Compound & Symmetry & Theory & Largest local spin moment inside an atomic sphere, neglecting the 4f moments of holmium [Bohr magnetons] & Energy of the lowest competing magnetic order relative to the lowest altermagnetic order [meV per magnetic atom] \\
\hline
Eu2HoTaO6 & P21/c & r²SCAN & 6.68 & -3.0 \\